- AgAuO (Cmme, #67), ε = +2.4% along [100], all other strain components zero: PBE0@PBE theoretical energy gap 2.32 eV
- MgZnSe<sub>2</sub> (P3m1, #156), +2.4% (0001) biaxial strain: PBEsol theoretical lowest direct band-gap energy E<sub>dir</sub> 1.196 eV
- BaCl2 (P-62m): optB88-vdW (remark: doubtful: it includes the strain energy of another functional's geometry) ΔE relative to Pnma 1.99 meV per atom
- MgZnO2 (P3m1), -1.5% biaxial strain in the (0001) plane: LDA volume 11.2 A^3/atom
- Ti<sub>5</sub>SiN<sub>8</sub> (F-43m, #216), +2% (001) biaxial strain: r2SCAN volumetric mass density 4.234 g/cc, average distance from each atom to its closest neighbor 1.917 Å, distance from titanium to the closest atom in its first coordination shell 1.939 Å, largest Ti–ligand distance in the first coordination shell 2.132 Å, strain perpendicular to the (001) plane -1.838 %
- Ge<sub>4</sub>S<sub>5</sub>Se<sub>3</sub> (P1, #1), at 4 GPa: PBE+D3(BJ) volumetric mass density 5.094 g/cc, average distance from each atom to its closest neighbor 2.433 Å, avg. NN distance at the Ge site (6 neighbors) 2.454 Å
- Li<sub>2</sub>CdPb (F-43m, #216): PBEsol electronic density of states near the Fermi level (within about 0.2 eV) 0.162 states/eV per atom
- PtCdSb<sub>3</sub> (I4mm, #107): PBEsol (remark: doubtful: it includes the strain energy of another functional's geometry) ΔH<sub>f</sub> 0.09 eV per atom
- InAlO<sub>3</sub> (R3c, #161), +1% (10-10) biaxial strain: HSE06@PBE theoretical energy gap 3.74 eV
- LaScF<sub>6</sub> (P-3m1, #164): PBE lowest optical-branch frequency at the BZ center (negative for an imaginary mode) -177.8 1/cm
- CdTiO<sub>3</sub> (Imma, #74), in the unit cell of ZnTiO<sub>3</sub>: PBEsol average distance from each atom to its closest neighbor 1.941 Å, avg. NN distance at the Cd site (5 neighbors) 2.223 Å
- Sn<sub>4</sub>HfGe<sub>3</sub> (P3m1, #156): HSE03 theoretical energy gap 0.37 eV